Calculated properties

PBEsol predicts that MnFe4Ga (space group Cmmm) has a density of 8.81 g/cm^3, a formation energy with respect to competing phases of 63 meV/atom and a Fermi-level density of states of 0.77 per eV per atom.
r²SCAN+U predicts that BaCuO2 (space group C2) has a density of 5.31 g/cm^3.
r²SCAN gives triclinic YScO4 (space group P-1) a mean atomic volume of 11.7 Å^3/atom.
r²SCAN+U gives HoCdMnScO6 (space group F-43m) (remark: 4f levels left out) a calculated VBM–CBM gap of 1.22 eV.
r²SCAN gives hexagonal Be3Ni2B (space group P63/mmc) a formation energy per atom of -0.30 eV atom⁻¹.
r²SCAN+rVV10 predicts that tetragonal BeHgSe2 (space group P42/m) has a magnetic moment of 0.00 μB/atom.
r²SCAN gives rhombohedral WYN3 (space group R3c) a magnetic moment of 0.00 μB/atom.
r²SCAN+rVV10 gives VO2(M1) (space group P21/c) a density of 4.76 g/cm^3, an E_coh per atom of 6.22 eV atom⁻¹ and a Fermi-level density of states of 0.412 per eV per atom. Measurements on it find a density of 4.65 g/cm³ (monoclinic, X-ray density) and a cohesive energy of 5.96 eV per atom (heats of formation).